DFT results

GGA-PBE run on aluminium niobate in I4̄m2 (remark: doubtful) finished: m_e* = 0.55 m0
SCAN run on Ga₈SnGeO₁₆ in P1̄, (010) in-plane biaxial strain of -3% finished: m_e* = 0.28 m0
rev-vdW-DF2 run on Sn₃CdO₄ in C2/m finished: m_e* = 0.49 m0
PBE+D3 run on Bi2IBr in Cm, +1.5% shear strain between [100] and [010] finished: m_e* = 0.27 m0
r²SCAN run on cobalt blue (CoAl₂O₄) (remark: doubtful) finished: m_e* = 3.67 m0
GGA-PBEsol run on Pb₃Ge₂Te₅ in R3̄m finished: m_e* = 0.11 m0
GFN1-xTB (tight binding) run on 33R-silicon carbide, -3% uniaxial strain parallel to [11̄00] finished: m_e* = 0.57 m0; vs expt.: unstrained SiC (α, P63mc): electron mass 0.6 m_e (averaged effective mass)
LDA run on YScGaN₃ in Imm2 finished: m_e* = 0.33 m0
GGA-PBEsol run on ScGaAl₂N₄ in Pm, (010) in-plane biaxial strain of +1.5% finished: m_e* = 0.31 m0
r²SCAN run on SnPt₂S₂Te₃Se, isolated sheet finished: m_e* = 1.06 m0
GGA-PBE run on SnGe₂SiO₈ in P3, at 10 gigapascals finished: m_e* = 0.50 m0
PBE+D3(BJ) run on Al4TeSe2S in P3m1 finished: m_e* = 0.56 m0
PBEsol+D3 run on TlAlPAs in Pmm2 (remark: doubtful: the gap is so narrow that the bands may be inverted) finished: m_e* = 0.04 m0
GGA-PBE run on Cs₂LaYZn₂Te₆ in C2/m finished: m_e* = 0.35 m0
GGA-PBE run on InGaAlN₃ in P3m1 finished: m_e* = 0.12 m0
GGA-PBE run on Hg2ZnTe3 in C2, +1% uniaxial strain along [100], other dimensions held finished: m_e* = 0.23 m0
GGA-PBEsol run on Cd₂Sn₃O₈ in C2/m finished: m_e* = 0.21 m0
LDA run on MoAsF in R3m, +0.75% uniaxial strain along [1-100] (remark: doubtful) finished: m_e* = 0.87 m0
GGA-PBEsol run on Zn4SSe2Te in Aem2 finished: m_e* = 0.09 m0
GGA-PBEsol run on Ba3ZrTi2O9 in Pmm2, +2% uniaxial strain along [001], other dimensions held finished: m_e* = 0.72 m0
GFN1-xTB (tight binding) run on GeSi₅ in Pmma, at 3 gigapascals finished: m_e* = 0.34 m0
RPBE run on HfTiO4 in I-4m2, +1.5% biaxial strain in the (110) plane (remark: doubtful) finished: m_e* = 0.88 m0
GGA-PBEsol run on LaSbAl₂O₆ in I4̄2m finished: m_e* = 0.28 m0
r2SCAN+SOC run on BiSbO4 in Cmmm, -1.6% biaxial strain in the (001) plane finished: m_e* = 0.38 m0